First-principles data

Ge on the Ga site in GaAlNP (P3m1) (site fraction 1/9) was studied in DFT (PBEsol), where its computed E<sub>LUMO</sub> − E<sub>HOMO</sub> equals 0.000 eV.
Within DFT (PBE), Se on the P site in ordered InAs<sub>0.75</sub>P<sub>0.25</sub> (P-42m) (+1.6% biaxial strain in the (001) plane, 1/4 doping) is found to have a computed E<sub>LUMO</sub> − E<sub>HOMO</sub> of 0.000 eV.
Neutral Mo on the W site in ordered Mo<sub>0.5</sub>W<sub>0.5</sub>O<sub>3</sub> (P4mm) (supercell size: 32 atoms) was studied in WC, where its computed E<sub>LUMO</sub> − E<sub>HOMO</sub> equals 0.078 eV.
Hg on the In site in InFe<sub>3</sub>O<sub>6</sub> (R3) (site fraction 1/4) was studied in optB88-vdW (remark: doubtful: the moment doesn't fit the electron count, so bands are partly filled on this k-mesh), where its computed E<sub>LUMO</sub> − E<sub>HOMO</sub> equals 0.000 eV.
Within LAK, Tl on the Hg site in ordered Mg<sub>0.5</sub>Hg<sub>0.5</sub>Se<sub>0.5</sub>Te<sub>0.5</sub> (R3m) (25% Tl substitution) is found to have a computed E<sub>LUMO</sub> − E<sub>HOMO</sub> of 0.000 eV.
Within DFT (PBE), a neutral F-site vacancy (next to 1 Mg and 2 Ni) in MgNiF<sub>4</sub> (Cmmm) (supercell size: 24 atoms) is found to have a computed E<sub>LUMO</sub> − E<sub>HOMO</sub> of 0.450 eV.
A neutral Cu-site vacancy in stannite Cu<sub>2</sub>HgSnSe<sub>4</sub> (supercell size: 32 atoms) was studied in DFT (PBE), where its computed E<sub>LUMO</sub> − E<sub>HOMO</sub> equals 0.000 eV.
Within r2SCAN meta-GGA, Sn substituting for Ga (site 4 of 4) in Ga4Te2SeS (P3m1) (25% Sn) is found to have a computed E<sub>LUMO</sub> − E<sub>HOMO</sub> of 0.000 eV.
Within HSE06 hybrid DFT, a neutral Al vacancy (site 1 of 3) in InAl3N4 (Cm) (32-atom cell) is found to have a computed E<sub>LUMO</sub> − E<sub>HOMO</sub> of 0.801 eV, a net magnetic moment of the simulation cell (spin only) of 3 μ_B and a maximum site-projected spin moment of 0.531 μ_B.
Ga2AlNAs2 (Pm) was studied in DFT (PBE), where its computed E<sub>LUMO</sub> − E<sub>HOMO</sub> equals 0.000 eV.
Within DFT (PBE), Al on the Ge site (site 5 of 5) in Ge<sub>5</sub>Si<sub>9</sub> (R3m) (site fraction 1/15) is found to have a computed E<sub>LUMO</sub> − E<sub>HOMO</sub> of 0.000 eV.
Within DFT (PBEsol), Pb on the Ga site in InGaAlN<sub>3</sub> (P3m1) (site fraction 1/4) is found to have a computed E<sub>LUMO</sub> − E<sub>HOMO</sub> of 0.000 eV.
Within DFT (PBE), neutral P on the Ga site (next to 4 P) in ordered GaP<sub>0.5</sub>As<sub>0.5</sub> (F-43m) (supercell size: 32 atoms) is found to have a computed E<sub>LUMO</sub> − E<sub>HOMO</sub> of 0.000 eV.
Within DFT-LDA, ordered Sc<sub>0.8</sub>Al<sub>0.2</sub>N (R-3m) is found to have a computed E<sub>LUMO</sub> − E<sub>HOMO</sub> of 0.000 eV.
Within PBE0@PBE, a neutral Te-site vacancy (site 3 of 3) in ordered W<sub>0.5</sub>Mo<sub>0.5</sub>Se<sub>0.5</sub>Te<sub>1.5</sub> (P3m1) (supercell size: 24 atoms) is found to have a computed E<sub>LUMO</sub> − E<sub>HOMO</sub> of 1.231 eV.
Within HSE06 hybrid DFT, a neutral Ge interstitial in SiGe (P3m1) (32-atom cell) is found to have a computed E<sub>LUMO</sub> − E<sub>HOMO</sub> of 0.000 eV.
Zn substituting for Ag in Ag2ClBr (R-3m) (under -1.5% of biaxial strain in the (0001) plane ({111} on the underlying cubic axes), 12.5% Zn) was studied in DFT-LDA (remark: doubtful: it relaxed to a cell whose proportions differ from the given one's by over 8%), where its computed E<sub>LUMO</sub> − E<sub>HOMO</sub> equals 0.000 eV.
Bi<sub>5</sub>SbTe<sub>6</sub> (P3m1) was studied in r²SCAN+D3(BJ), where its computed E<sub>LUMO</sub> − E<sub>HOMO</sub> equals 0.150 eV.
Within r2SCAN meta-GGA, P on the Si site (site 3 of 15) in ordered Ge<sub>0.0625</sub>Si<sub>0.9375</sub> (Cm) (site fraction 1/45) is found to have a computed E<sub>LUMO</sub> − E<sub>HOMO</sub> of 0.000 eV.
Si on the As site in ZnSnPAs (Pmm2) (25% Si substitution) was studied in RPBE, where its computed E<sub>LUMO</sub> − E<sub>HOMO</sub> equals 0.000 eV.
Within DFT-LDA, Sn on the Sb site (next to 2 Al and 2 Ga) in ordered In<sub>0.4</sub>Ga<sub>0.2</sub>Al<sub>0.4</sub>Sb (Imm2) (10% Sn substitution) is found to have a computed E<sub>LUMO</sub> − E<sub>HOMO</sub> of 0.000 eV.
Cd on the Ga site (site 4 of 6) in Ga<sub>6</sub>AsSb<sub>5</sub> (Cm) (site fraction 1/18) was studied in DFT-LDA, where its computed E<sub>LUMO</sub> − E<sub>HOMO</sub> equals 0.000 eV.
The neutral Ba self-interstitial in rock-salt BaS (supercell size: 32 atoms) was studied in B3LYP, where its computed E<sub>LUMO</sub> − E<sub>HOMO</sub> equals 0.000 eV, its net magnetic moment of the simulation cell (spin only) equals 2 μ_B and its maximum site-projected spin moment equals 0.050 μ_B.
C substituting for N (next to 1 Ga and 3 In) in InGa2N3 (P63mc) (1 in 18) was studied in DFT (PBEsol) (remark: doubtful: the moment doesn't fit the electron count, so bands are partly filled on this k-mesh), where its computed E<sub>LUMO</sub> − E<sub>HOMO</sub> equals 0.000 eV.